Calculated properties

At the r2SCAN level, the (10$\bar{1}$0) surface plane of barium manganese nitride Ba$_3$MnN$_3$ in P6$_3$/m, #176 (terminated by Ba over N) shows a sphere-integrated magnetisation of the outermost manganese atoms of 0.64 Bohr magnetons. At the r²SCAN+U level, the (111) surface plane of strontium tungsten oxide SrW$_2$O$_6$ in C2/m, #12 (terminated by 2 O over W) shows a sphere-integrated magnetisation of the outermost tungsten atoms of 0.35 Bohr magnetons. According to r2SCAN, the (10-10) surface of Zr6MnTe2 in P-62m (ending in Zr over Te) has a sphere-integrated magnetisation of the outermost manganese atoms of 2.70 Bohr magnetons. At the r2SCAN level, the (100) surface plane of AgB$_2$S$_4$O$_{16}$ in P$\bar{1}$, #2 (terminated by O over SO$_2$) shows a sphere-integrated magnetisation of the outermost silver atoms of 0.52 Bohr magnetons. At the r2SCAN level, the MnFe₂AuN(101) surface in P4/mmm, tetragonal (terminated by half a layer of MnFe over FeAuN) shows a sphere-integrated magnetisation of the outermost manganese atoms of 3.64 Bohr magnetons and a sphere-integrated magnetisation of the outermost iron atoms of 2.88 Bohr magnetons. According to r²SCAN+rVV10, the (101) surface plane of CeTeCl in Pnma, #62 (terminated by Cl over Ce) has a sphere-integrated magnetisation of the outermost cerium atoms of 1.02 Bohr magnetons. At the r²SCAN+U level, the (010) surface plane of Ni$_3$Mo$_2$O$_8$(SeO$_3$) in P$\bar{1}$, #2 (terminated by a half layer of O over Se) shows a sphere-integrated magnetisation of the outermost nickel atoms of 1.67 Bohr magnetons. According to r2SCAN, the (01-1) surface of BaCuP2O7 in P-1 (ending in O over O, Ba and CuPO2) has a sphere-integrated magnetisation of the outermost copper atoms of 0.68 Bohr magnetons.